Simulation summary

- copper metasilicate (CuSiO<sub>3</sub>) [Pmma, No. 51]: r2SCAN+U+rVV10 gain of a spin spiral over the lowest collinear order 0.4 meV per magnetic atom
- As1 Mg2 P3 Si2 [C2, No. 5]: HSE06 calculated band gap 1.9 eV
- cubic antiperovskite Sr<sub>3</sub>AsN: r2SCAN formation energy -1.1 eV per atom
- Ca2 Ge2 Li1 [C2/m, No. 12]: r2SCAN shear modulus 31 GPa, Young's modulus 76 GPa
- Cd1 Cu2 S3 Se1 Si1 [Cm, No. 8]: r2SCAN electronic permittivity by r2SCAN 7.16
- wurtzite mercury sulfide(11-20) slab: r2SCAN+rVV10 ionization energy 5.5 eV; vs experimental value: HgS (phase not stated): ionisation energy 5.9 eV (photoelectric threshold)
- Mg1 O4 Zn3(211) slab [Pm-3m, No. 221]: r2SCAN surface energy 1.4 J/m²
- Ca1 Sn4 Te5 [I4/mmm, No. 139]: r2SCAN+rVV10 magnetic moment 0.0 μB per atom
- Co1 Sc2 Zn1(103) slab [P4/mmm, No. 123]: r2SCAN surface energy 1.6 J/m²
- Ca1 La1 Mg1 O6 Sb1 [Pc, No. 7], no spin: r2SCAN volume 12 Å³ per atom
- Na2 Sn3 Zn1 [Cm, No. 8]: HSE06 calculated band gap 0.0 eV
- Ge5 Rh3 Y2 [Ibam, No. 72]: r2SCAN density 7.96 g/cm³, cohesive energy 5.23 eV/atom, states at Fermi level 0.46 per eV per atom
- La5Ti2O12 [C2/m]: r2SCAN shear modulus 51 GPa, Young's modulus 136 GPa
- Mn3 S4 Se2 [Pbca, No. 61]: HSE06 calculated least direct gap 1.97 eV
- Bi1 Sb1 Te3 [R3m, No. 160]: rev-vdW-DF2 volume 34 Å³ per atom
- Rh1 Sn1 Zr1 [P-62c, No. 190]: r2SCAN bulk modulus 155 GPa
- Nb3 O6 Ti1 [R-3, No. 148]: HSE06 calculated band gap 1.4 eV
- As16 S17(010) slab [P2, No. 3]: r2SCAN+rVV10 surface energy 0.2 J/m²
- Al1 Cu1 Ho1 [P-62m, No. 189]: r2SCAN (remark: 4f levels left out) calculated band gap 0.0 eV
- Co1 Mn2 Pb1(101) slab [Imm2, No. 44]: r2SCAN surface energy 0.6 J/m²
- Hf3 Lu4 O12(2-10) slab [P-1, No. 2]: r2SCAN surface energy 1.2 J/m²
- barium copper sulfur fluoride (BaCuSF) [P4/nmm, No. 129]: r2SCAN share of the positive part of the expansion at 300 K that modes with a negative Grüneisen parameter cancel, by r2SCAN 0.00 %, lowest thermal expansion in any direction at 300 K by r2SCAN 11.6 10⁻⁶/K, highest thermal expansion in any direction at 300 K by r2SCAN 29.3 10⁻⁶/K
- rubidium pentasulfide (Rb<sub>2</sub>S<sub>5</sub>) [P2<sub>1</sub>2<sub>1</sub>2<sub>1</sub>, No. 19]: HSE06 calculated least direct gap 2.85 eV
- Al1 Cd1 Cu1 Te3 [Cm, No. 8]: HSE06 calculated band gap 1.5 eV